Simulation summary

HSE06 gives a neutral vacancy on the Y sublattice in In$_3$Te$_4$Y in R-3m, no. 166 (32-atom cell, from the pure elements) (remark: doubtful: it includes the strain energy of another functional's geometry) an E$_f$ of 3.95 eV.
LDA predicts that MnFe4PtNi2 in Cm has an electronic density of states near the Fermi level (within about 0.2 eV) of 1.075 states/eV per atom, a degree of spin polarisation around E$_F$ of -37.52 % and a maximum local spin moment of 2.815 Bohr magnetons.
r2SCAN predicts that a neutral vacancy on the Nb sublattice in Mn$_4$NbZr in F-43m, no. 216 (24-atom cell) has an electronic density of states near the Fermi level (within about 0.4 eV) of 0.905 states/eV per atom, a degree of spin polarisation around E$_F$ of 5.46 %, a total magnetic moment per cell of 27.69 Bohr magnetons and a maximum local spin moment of 2.556 Bohr magnetons.
r2SCAN gives RuTa$_5$ in C2/m, no. 12 a lattice constant a of 10.32 angstrom, a cell parameter along the b axis of 3.250 angstrom, a c of 6.504 angstrom, a density of 16.19 g/cc, an avg. NN distance r$_{NN}$ of 2.782 angstrom and a β (conventional cell) of 109.0 °.
PET-OMat-S (machine-learned potential) predicts that BaCoMnP$_2$ in I-4m2, no. 119 has a formation enthalpy of -0.85 eV per atom.
r2SCAN+rVV10 gives a neutral vacancy on the K sublattice in K$_2$O$_3$Pb$_2$ in I2$_1$3, no. 199 (28-atom cell) (remark: doubtful) a total magnetic moment per cell of 0.481 Bohr magnetons and a maximum local spin moment of 0.047 Bohr magnetons.
r2SCAN gives CoF$_8$MgZn$_2$ in P-1, no. 2 a net magnetization of 0.25 μ_B/atom.
PBEsol gives a (100)-oriented surface of Au$_3$CoCu$_2$Sn$_6$ in C2/m, no. 12 (6.5 Å film) an electronic density of states near the Fermi level (within about 0.2 eV) of 0.560 states/eV per atom.
HISS predicts that the (010) surface of Na2CN2 in C2/m (9.9 Å film) has a computed bandgap energy of 4.39 eV.
BEEF-vdW gives a (110)-oriented surface of Mn$_2$SbTi in Fm-3m, no. 225 (4.2 Å film) (remark: doubtful: it includes the strain energy of another functional's geometry) a surface formation energy of 1.42 J/m2.
PBEsol predicts that a neutral vacancy on the Nb sublattice (site 1 of 2) in N$_2$NbTi in P2/m, no. 10 (24-atom cell, from the pure elements) has an E$_f$ of 1.77 eV.
optB86b-vdW predicts that a neutral H interstitial in GeS$_2$Se$_4$Sn$_2$ in P3m1, no. 156 (36-atom cell, from the pure elements) (remark: doubtful: it includes the strain energy of another functional's geometry) has an E$_f$ of -0.15 eV.
r2SCAN predicts that a (100)-oriented surface of AgCa$_2$ in I4/mmm, no. 139 (7.3 Å film) has an avg. NN distance r$_{NN}$ of 3.104 angstrom, a film thickness (nucleus to nucleus) of 5.570 angstrom and a shortest nearest-neighbor distance of 3.099 angstrom.
r2SCAN predicts that an Ag-for-Pd substitution in F$_6$K$_2$Pd in P-3m1, no. 164 (1 in 6) has a total magnetic moment per cell of 1 Bohr magnetons and a maximum local spin moment of 0.465 Bohr magnetons.
r2SCAN predicts that In substituting for Tl in TlGaO2 in Ima2 (1 in 8) has a lattice constant a of 5.778 angstrom, a cell parameter along the b axis of 8.070 angstrom, a c of 5.357 angstrom, an average distance from the impurity site to the 3 nearest atoms of 2.391 angstrom and an atomic volume change ΔΩ/Ω$_0$ of -0.552 %.
rev-vdW-DF2 predicts that PbO2 in I4/m has a computed direct band gap of 0.484 eV.
HSEsol predicts that a (110)-oriented surface of AsRhS in P2$_1$3, no. 198 (4.1 Å film) has a computed bandgap energy of 0.61 eV. Measurements on bulk AsRhS (phase not stated) find a band gap of 1.2 eV.
HSEsol gives a (100)-oriented surface of O$_3$V$_2$ in C2/m, no. 12 (5.0 Å film) an electron work function of 4.48 eV. In experiments on O3V2 (R-3c), the work function is 4.9 eV (photoemission spectroscopy).
TPSS predicts that a neutral F interstitial in As$_2$In$_3$P in P6$_3$mc, no. 186 (36-atom cell, from the pure elements) (remark: doubtful: it includes the strain energy of another functional's geometry) has an E$_f$ of -2.18 eV.
r2SCAN predicts that monoclinic F$_6$Li$_3$V has a lattice constant a of 14.23 angstrom, a cell parameter along the b axis of 8.611 angstrom and a c of 10.05 angstrom.
r2SCAN+SOC predicts that Be substituting for Ge in Hf2Ge in I4/mcm (1 in 8) (remark: doubtful: it includes the strain energy of another functional's geometry) has a ΔE$_{sub}$ of 1.70 eV.
vdW-DF-cx gives a (110)-oriented surface of Ca$_2$LaY in P4mm, no. 99 (7.9 Å film) (remark: doubtful: it includes the strain energy of another functional's geometry) a surface formation energy of 0.92 J/m2.
HISS+SOC gives a (11-20)-oriented surface of LiLuTe$_2$ in R-3m, no. 166 (14.7 Å film) a computed direct band gap of 1.880 eV.
r2SCAN gives a (10-10)-oriented surface of Br$_2$Sn in P6$_3$/m, no. 176 (14.3 Å film) an avg. NN distance r$_{NN}$ of 2.782 angstrom, a film thickness (nucleus to nucleus) of 13.88 angstrom and a shortest nearest-neighbor distance of 2.689 angstrom.